crystal  space group  system  theory  remark  calculated band gap [eV]
GdCo2B2  I4/mmm  (101) surface, 9.9 Å film  PBEsol+DMFT  4f levels left out  0.00
BaAg3Sn (100)  I4mm, #107  film 7.4 angstroms in thickness  HSE  -  0.00